Cu3Ag2Au4 intermetallic [No. 12]
functional: r2SCAN
imaginary part of the dielectric constant due to interband transitions at 0.5 eV: 67
imaginary part of the dielectric constant due to interband transitions at 0.75 eV: 24
imaginary part of the dielectric constant due to interband transitions at 1 eV: 9.2
imaginary part of the dielectric constant due to interband transitions at 1.25 eV: 4.5
imaginary part of the dielectric constant due to interband transitions at 1.5 eV: 2.7
imaginary part of the dielectric constant due to interband transitions at 2 eV: 4.9

Ca3Cu3Zn intermetallic [No. 63]
functional: r2SCAN
imaginary part of the dielectric constant due to interband transitions at 3 eV: 4.2
imaginary part of the dielectric constant due to interband transitions at 5 eV: 3.5

YNi2Cu10 intermetallic [No. 69]
functional: r2SCAN
imaginary part of the dielectric constant due to interband transitions at 0.5 eV: 126
imaginary part of the dielectric constant due to interband transitions at 0.75 eV: 63
imaginary part of the dielectric constant due to interband transitions at 1 eV: 36
imaginary part of the dielectric constant due to interband transitions at 1.25 eV: 26
imaginary part of the dielectric constant due to interband transitions at 1.5 eV: 22
imaginary part of the dielectric constant due to interband transitions at 2 eV: 17

RuIr3 intermetallic [No. 221]
functional: r2SCAN
imaginary part of the dielectric constant due to interband transitions at 0.5 eV: 46
imaginary part of the dielectric constant due to interband transitions at 0.75 eV: 51
imaginary part of the dielectric constant due to interband transitions at 1 eV: 49
imaginary part of the dielectric constant due to interband transitions at 1.25 eV: 41
imaginary part of the dielectric constant due to interband transitions at 1.5 eV: 40
imaginary part of the dielectric constant due to interband transitions at 2 eV: 40

Ba2GaBi3 intermetallic [No. 25]
functional: r2SCAN+rVV10
imaginary part of the dielectric constant due to interband transitions at 0.5 eV: 21
imaginary part of the dielectric constant due to interband transitions at 0.75 eV: 24
imaginary part of the dielectric constant due to interband transitions at 1 eV: 19
imaginary part of the dielectric constant due to interband transitions at 1.25 eV: 18
imaginary part of the dielectric constant due to interband transitions at 1.5 eV: 17
imaginary part of the dielectric constant due to interband transitions at 2 eV: 15

thorium technetium germanide (ThTc4Ge2) [No. 65]
functional: r2SCAN
imaginary part of the dielectric constant due to interband transitions at 3 eV: 32
imaginary part of the dielectric constant due to interband transitions at 5 eV: 13

LaAg2Ga2 intermetallic [No. 129]
functional: r2SCAN
imaginary part of the dielectric constant due to interband transitions at 0.5 eV: 64
imaginary part of the dielectric constant due to interband transitions at 0.75 eV: 39
imaginary part of the dielectric constant due to interband transitions at 1 eV: 27
imaginary part of the dielectric constant due to interband transitions at 1.25 eV: 23
imaginary part of the dielectric constant due to interband transitions at 1.5 eV: 21
imaginary part of the dielectric constant due to interband transitions at 2 eV: 13

Mg4Pt7Ga6 intermetallic [No. 229]
functional: r2SCAN
imaginary part of the dielectric constant due to interband transitions at 3 eV: 12
imaginary part of the dielectric constant due to interband transitions at 5 eV: 6.9

TiNiRh4Zn2 intermetallic [No. 123]
functional: r2SCAN
imaginary part of the dielectric constant due to interband transitions at 0.5 eV: 40
imaginary part of the dielectric constant due to interband transitions at 0.75 eV: 41
imaginary part of the dielectric constant due to interband transitions at 1 eV: 57
imaginary part of the dielectric constant due to interband transitions at 1.25 eV: 42
imaginary part of the dielectric constant due to interband transitions at 1.5 eV: 34
imaginary part of the dielectric constant due to interband transitions at 2 eV: 31

silver telluride (AgTe2) [No. 194]
functional: r2SCAN+rVV10
imaginary part of the dielectric constant due to interband transitions at 0.5 eV: 29
imaginary part of the dielectric constant due to interband transitions at 0.75 eV: 16
imaginary part of the dielectric constant due to interband transitions at 1 eV: 10
imaginary part of the dielectric constant due to interband transitions at 1.25 eV: 7.4
imaginary part of the dielectric constant due to interband transitions at 1.5 eV: 11
imaginary part of the dielectric constant due to interband transitions at 2 eV: 14

NiPd2Cu intermetallic [No. 123]
functional: r2SCAN
imaginary part of the dielectric constant due to interband transitions at 3 eV: 11
imaginary part of the dielectric constant due to interband transitions at 5 eV: 5.0

ScTa4Mn5 [P4/mmm]
functional: r2SCAN
imaginary part of the dielectric constant due to interband transitions at 0.5 eV: 49
imaginary part of the dielectric constant due to interband transitions at 0.75 eV: 38
imaginary part of the dielectric constant due to interband transitions at 1 eV: 27
imaginary part of the dielectric constant due to interband transitions at 1.25 eV: 25
imaginary part of the dielectric constant due to interband transitions at 1.5 eV: 25
imaginary part of the dielectric constant due to interband transitions at 2 eV: 27

La5Al intermetallic [No. 65]
functional: r2SCAN
imaginary part of the dielectric constant due to interband transitions at 3 eV: 8.0
imaginary part of the dielectric constant due to interband transitions at 5 eV: 4.9

indium rhodium sulfide (InRh5S8) [No. 216]
functional: r2SCAN
imaginary part of the dielectric constant due to interband transitions at 0.5 eV: 8.4
imaginary part of the dielectric constant due to interband transitions at 0.75 eV: 8.2
imaginary part of the dielectric constant due to interband transitions at 1 eV: 8.2
imaginary part of the dielectric constant due to interband transitions at 1.25 eV: 13
imaginary part of the dielectric constant due to interband transitions at 1.5 eV: 16
imaginary part of the dielectric constant due to interband transitions at 2 eV: 16

Ta3Ru2Pt intermetallic [No. 65]
functional: r2SCAN
imaginary part of the dielectric constant due to interband transitions at 3 eV: 22
imaginary part of the dielectric constant due to interband transitions at 5 eV: 13

Ca2Ir4Ge3Sb [No. 115]
functional: r2SCAN
imaginary part of the dielectric constant due to interband transitions at 0.5 eV: 49
imaginary part of the dielectric constant due to interband transitions at 0.75 eV: 43
imaginary part of the dielectric constant due to interband transitions at 1 eV: 29
imaginary part of the dielectric constant due to interband transitions at 1.25 eV: 25
imaginary part of the dielectric constant due to interband transitions at 1.5 eV: 33
imaginary part of the dielectric constant due to interband transitions at 2 eV: 15

calcium rhodium copper antimonide (Ca2Rh3CuSb4) [No. 115]
functional: r2SCAN
imaginary part of the dielectric constant due to interband transitions at 3 eV: 6.7
imaginary part of the dielectric constant due to interband transitions at 5 eV: 8.0

Ba2Ag3ZnIn4 intermetallic [No. 115]
functional: r2SCAN
imaginary part of the dielectric constant due to interband transitions at 3 eV: 6.8
imaginary part of the dielectric constant due to interband transitions at 5 eV: 4.6

MgHfPd6 intermetallic [No. 123]
functional: r2SCAN
imaginary part of the dielectric constant due to interband transitions at 3 eV: 13
imaginary part of the dielectric constant due to interband transitions at 5 eV: 7.7

gold antimonide (Au3Sb2) [No. 164]
functional: r2SCAN
imaginary part of the dielectric constant due to interband transitions at 3 eV: 9.2
imaginary part of the dielectric constant due to interband transitions at 5 eV: 4.1

lithium copper phosphide (Li3CuP3) [No. 12]
functional: r2SCAN
imaginary part of the dielectric constant due to interband transitions at 0.5 eV: 12
imaginary part of the dielectric constant due to interband transitions at 0.75 eV: 4.5
imaginary part of the dielectric constant due to interband transitions at 1 eV: 3.0
imaginary part of the dielectric constant due to interband transitions at 1.25 eV: 3.0
imaginary part of the dielectric constant due to interband transitions at 1.5 eV: 2.9
imaginary part of the dielectric constant due to interband transitions at 2 eV: 4.4

LaZrIr2Al intermetallic [No. 119]
functional: r2SCAN
imaginary part of the dielectric constant due to interband transitions at 0.5 eV: 51
imaginary part of the dielectric constant due to interband transitions at 0.75 eV: 53
imaginary part of the dielectric constant due to interband transitions at 1 eV: 34
imaginary part of the dielectric constant due to interband transitions at 1.25 eV: 21
imaginary part of the dielectric constant due to interband transitions at 1.5 eV: 17
imaginary part of the dielectric constant due to interband transitions at 2 eV: 15

HfZr8 intermetallic [No. 139]
functional: r2SCAN
imaginary part of the dielectric constant due to interband transitions at 0.5 eV: 25
imaginary part of the dielectric constant due to interband transitions at 0.75 eV: 31
imaginary part of the dielectric constant due to interband transitions at 1 eV: 30
imaginary part of the dielectric constant due to interband transitions at 1.25 eV: 28
imaginary part of the dielectric constant due to interband transitions at 1.5 eV: 26
imaginary part of the dielectric constant due to interband transitions at 2 eV: 17

bismuth scandium tantalum oxide (BiScTaO6) [No. 102]
functional: r2SCAN
imaginary part of the dielectric constant due to interband transitions at 0.5 eV: 9.7
imaginary part of the dielectric constant due to interband transitions at 0.75 eV: 2.4
imaginary part of the dielectric constant due to interband transitions at 1 eV: 0.02
imaginary part of the dielectric constant due to interband transitions at 1.25 eV: 0.09
imaginary part of the dielectric constant due to interband transitions at 1.5 eV: 0.42
imaginary part of the dielectric constant due to interband transitions at 2 eV: 3.4

ytterbium nickel germanide (YbNiGe) [No. 62]
functional: r2SCAN
imaginary part of the dielectric constant due to interband transitions at 3 eV: 8.9
imaginary part of the dielectric constant due to interband transitions at 5 eV: 7.9

Zr3Zn2Ga4 intermetallic [No. 12]
functional: r2SCAN
imaginary part of the dielectric constant due to interband transitions at 3 eV: 16
imaginary part of the dielectric constant due to interband transitions at 5 eV: 14

BaPt6Ga12 intermetallic [No. 166]
functional: r2SCAN
imaginary part of the dielectric constant due to interband transitions at 3 eV: 16
imaginary part of the dielectric constant due to interband transitions at 5 eV: 7.9

Ba3Cu2Sn4 [C2/m]
functional: r2SCAN
imaginary part of the dielectric constant due to interband transitions at 0.5 eV: 31
imaginary part of the dielectric constant due to interband transitions at 0.75 eV: 20
imaginary part of the dielectric constant due to interband transitions at 1 eV: 13
imaginary part of the dielectric constant due to interband transitions at 1.25 eV: 16
imaginary part of the dielectric constant due to interband transitions at 1.5 eV: 14
imaginary part of the dielectric constant due to interband transitions at 2 eV: 9.9

barium strontium platinum arsenide (BaSrPt2As2) [No. 164]
functional: r2SCAN+rVV10
imaginary part of the dielectric constant due to interband transitions at 0.5 eV: 1.5
imaginary part of the dielectric constant due to interband transitions at 0.75 eV: 1.7
imaginary part of the dielectric constant due to interband transitions at 1 eV: 8.6
imaginary part of the dielectric constant due to interband transitions at 1.25 eV: 21
imaginary part of the dielectric constant due to interband transitions at 1.5 eV: 21
imaginary part of the dielectric constant due to interband transitions at 2 eV: 5.8

BaAg8In4 intermetallic [No. 139]
functional: r2SCAN
imaginary part of the dielectric constant due to interband transitions at 3 eV: 6.7
imaginary part of the dielectric constant due to interband transitions at 5 eV: 4.5

TaNbCTe2 [No. 156]
functional: r2SCAN+rVV10
imaginary part of the dielectric constant due to interband transitions at 0.5 eV: 40
imaginary part of the dielectric constant due to interband transitions at 0.75 eV: 30
imaginary part of the dielectric constant due to interband transitions at 1 eV: 22
imaginary part of the dielectric constant due to interband transitions at 1.25 eV: 17
imaginary part of the dielectric constant due to interband transitions at 1.5 eV: 22
imaginary part of the dielectric constant due to interband transitions at 2 eV: 9.6

gold bismuth antimonide (Au3Bi2Sb) [No. 63]
functional: r2SCAN+rVV10
imaginary part of the dielectric constant due to interband transitions at 3 eV: 17
imaginary part of the dielectric constant due to interband transitions at 5 eV: 5.5